Calculated properties

At the DFT-PBEsol level, CoCu$_{3}$ (R$\bar{3}$m, #166) ((11$\bar{2}$0) in-plane biaxial strain of -3%) shows an atomic volume of 11 Å^3/atom.

At the DFT (LDA) level, Mg3Cd4HgSe8 (Pm) shows an atomic volume of 27 Å^3/atom.

At the PBE+D3 level, LuLaSn$_{6}$ (P4/mmm, #123) shows an atomic volume of 27 Å^3/atom.

At the PBEsol+D3(BJ) level, PbCdSSe (P-6m2) (at 3 GPa) shows an atomic volume of 28 Å^3/atom.

At the DFT-PBE level, rock-salt SnP (Fm$\bar{3}$m, #225) (under uniaxial strain of +3% in the [001] direction) shows an atomic volume of 22 Å^3/atom.

At the DFT-r2SCAN level, YNi$_{4}$B (P6/mmm, #191) ((10$\bar{1}$0) in-plane biaxial strain of +2.4%) shows an atomic volume of 13 Å^3/atom.

At the PET-OMat-S (machine-learned potential) level, ScNbFe$_{4}$ (P$\bar{6}$m2, #187) (at 5 GPa) shows an atomic volume of 13 Å^3/atom.

According to DFT-PBE, RuGe (Pm$\bar{3}$m, #221) (under uniaxial strain of +1.2% in the [001] direction) has an atomic volume of 14 Å^3/atom.